DFT results

r2SCAN gives Al3 La5 Pd2 (Cmcm) a volume of 27 Å³ per atom.
r2SCAN gives Li2Ac3Tl4 (C2/m) a formation energy of -0.4 eV per atom.
HSE06 predicts that Li3 O12 Pa4 Rb1 (Im-3) has a computed least direct gap of 5.11 eV, a computed band gap with spin-orbit coupling of 4.52 eV and a computed least direct gap with spin-orbit coupling of 4.60 eV.
r2SCAN predicts that MgAgAl (Imma) has a plasma frequency of 5.46 eV, a rms Fermi velocity of 10.1 ×10⁵ m/s, a resistivity times mean free path of 17.4 ×10⁻¹⁶ Ω m², a lowest plasma frequency of 5.36 eV, a highest plasma frequency of 5.64 eV and a resistivity times mean free path along best axis of 15.9 ×10⁻¹⁶ Ω m².
r2SCAN predicts that Ga3 Mn2 (P4/m) (remark: metallic, and in good metals electrons carry most of the heat) has a bulk over shear modulus of 1.56, a longitudinal sound speed of 4.77 km/s, a transverse sound speed of 2.80 km/s, a mean sound speed of 3.11 km/s, a Debye temperature of 380 K and a minimum lattice thermal conductivity of 0.97 W/(m K).
r2SCAN+rVV10 predicts that Cu1 F1 S2 (C2221) has a states at the Fermi level of 0.12 per eV per atom.
r2SCAN predicts that Rh6IrGa (P4/mmm) has a computed band gap with spin-orbit coupling of 0.00 eV.
r2SCAN gives Nb2Rh3Zn (P4/mmm) a mean Bader basin volume (Nb) of 13.3 Å³, a mean Bader basin volume (Rh) of 17.3 Å³ and a mean Bader basin volume (Zn) of 10.8 Å³.
r2SCAN+U gives huntite-type NdFe3(BO3)4 a mean spins with what they induce (Fe) of 5 μB.
r2SCAN predicts that Ca3Pt7Al2 (R-3m) has a bulk modulus of 141 GPa.
r2SCAN gives Ta8Nb3 (C2/m) a mean Bader basin volume (Ta) of 18.4 Å³ and a mean Bader basin volume (Nb) of 17.0 Å³.
r2SCAN+U gives Cr2 Cs1 F11 Sr2 (I4/mmm) a mean electron effective mass of 5.00 electron masses.
r2SCAN predicts that Li5In4 (P-3m1) has a unscreened plasma energy of free electrons of 4.53 eV, a lowest plasmon of 11.45 eV, a sunlight absorbed by an opaque piece of 44 %, a daylight through a 10 nm film of 15 %, a width of hyperbolic range of 0.00 eV and a mean interband ε2 from 800 to 2500 nm of 14.
r2SCAN+U shifted to the HSE06 gap predicts that CrTiO3 (P1) has a refractive index at 589 nm (at 41° from c) of 2.83, a refractive index at 589 nm (at 52° from b) of 3.06 and a refractive index at 589 nm (at 20° from a) of 3.46.
r2SCAN + spin-orbit coupling gives KSrVSe4 (P21/m) a valence spin splitting of 0.00 meV, a valence spin splitting coefficient α of 0.00 eV Å, a conduction spin splitting of 0.00 meV and a conduction spin splitting coefficient α of 0.00 eV Å.
r2SCAN predicts that Be2 Hf1 (P6/mmm) has a formation energy of -0.2 eV per atom.
r2SCAN gives Ca2Au3Zn2 (C2/m) a field gradient Vzz (Ca) of 1.27 ×10²¹ V/m², a field gradient's asymmetry (Ca) of 0.90, a quadrupole coupling size (Ca) of 1.25 MHz, a highest NQR line (Ca) of 0.245 MHz, a field gradient Vzz (Zn) of -2.46 ×10²¹ V/m² and a field gradient's asymmetry (Zn) of 0.05.
r2SCAN gives Ac1 Cs1 Nb2 O7 (P4/mmm) a nearest neighbours (Nb–O) of 1.77 Å, a nearest neighbours (Ac–O) of 2.75 Å and a nearest neighbours (Cs–O) of 3.21 Å.
r2SCAN gives P1 W3 (I-42m) an interband ε2 (3 eV) of 21 and an interband ε2 (5 eV) of 14.
r2SCAN gives Nb2CoZn3 (P63/mmc) a quadrupole coupling size (Co) of 31.1 MHz, a highest NQR line (Co) of 6.67 MHz, a field gradient Vzz (Zn) of 4.03 ×10²¹ V/m², a field gradient's asymmetry (Zn) of 0.73, a quadrupole coupling size (Zn) of 11.9 MHz and a highest NQR line (Zn) of 3.29 MHz.
r2SCAN+U predicts that Ac1 Cs1 Mo2 O7 (P4/mmm) has a mean Bader charge (Cs) of 0.91 e, a mean Bader charge (Ac) of 2.30 e, a mean Bader charge (Mo) of 2.63 e and a mean Bader charge (O) of -1.21 e.
r2SCAN gives Pt5Cu6Zn (Immm) a plasma frequency of 5.18 eV, a rms Fermi velocity of 6.05 ×10⁵ m/s, a resistivity times mean free path of 12.0 ×10⁻¹⁶ Ω m², a lowest plasma frequency of 4.65 eV, a highest plasma frequency of 5.98 eV and a resistivity times mean free path along best axis of 9.25 ×10⁻¹⁶ Ω m².
r2SCAN predicts that Ca1 O1 S1 Zn1 (Cmc21) has an elastic constant (C44) of 34.2 GPa, an elastic constant (C55) of 29.7 GPa and an elastic constant (C66) of 43.3 GPa.
r2SCAN+rVV10 predicts that C26H46Si2 (P-1) has a volume of 8 Å³ per atom.
r2SCAN gives Al1 S4 Y5 (I4/m) a shear modulus of 52.6 GPa, a Young's modulus of 130 GPa, a Poisson ratio of 0.23, a density of 4.44 g/cm³, a hydrostatic bulk modulus of 81.7 GPa and a universal anisotropy index of 0.90.
r2SCAN gives Cu2 Nd4 O7 (C2/m) a distance to the next valence band of 0.20 eV.
r2SCAN gives La2 Pd1 Zn1 (P21/m) an elastic constant (C46) of -1.4 GPa.
r2SCAN+U gives Cr1 Mn3 O24 P6 Sn2 (P1) an elastic constant (C44) of 38.6 GPa, an elastic constant (C55) of 38.8 GPa, an elastic constant (C66) of 35.5 GPa, an elastic constant (C14) of -4.2 GPa, an elastic constant (C15) of -13.9 GPa and an elastic constant (C16) of -1.7 GPa.
r2SCAN gives Co1 Mn4 V3 (P4/mmm) a reflectance (450 nm) of 52 %, a reflectance (550 nm) of 49 %, a reflectance (633 nm) of 48 % and a reflectance (650 nm) of 48 %.
r2SCAN+rVV10 gives Ge1 La4 P1 S2 (P2/m) a mean Bader basin volume (La) of 22.9 Å³, a mean Bader basin volume (Ge) of 34.6 Å³, a mean Bader basin volume (P) of 32.4 Å³ and a mean Bader basin volume (S) of 30.0 Å³.
r2SCAN+rVV10 gives Ag1 Cl6 Cu1 (P-1) a computed least direct gap of 0.65 eV.
r2SCAN predicts that Ni1 Ru2 Sc6 (Fmmm) has a plasma frequency of 1.85 eV, a rms Fermi velocity of 2.73 ×10⁵ m/s, a resistivity times mean free path of 42.8 ×10⁻¹⁶ Ω m², a lowest plasma frequency of 1.26 eV, a highest plasma frequency of 2.49 eV and a resistivity times mean free path along best axis of 27.0 ×10⁻¹⁶ Ω m².